Computed values

| formula | case | theory | Pt 4f7/2 core-level binding energy relative to EF (calibrated against one experimental peak) [eV] | ΔBE(Pt 4f7/2) vs. the substrate peak [eV] | initial-state contribution to the substrate-referenced platinum 4f7/2 binding-energy shift [eV] | final-state (screening) contribution to the Pt 4f7/2 binding energy shift from the substrate line [eV] |
|---|---|---|---|---|---|---|
| adsorbate-free Pt(111) | surface Pt atom (bonded to 9 Pt, and to O of the adsorbate; level with the adsorbate-free surface's top heavy atom) beside intact adsorbed MeOH, coverage 0.94 × 10¹⁴ cm⁻² | r2SCAN ΔSCF on r2SCAN+rVV10 geometries | 70.98 | -0.08 | -0.05 | -0.03 |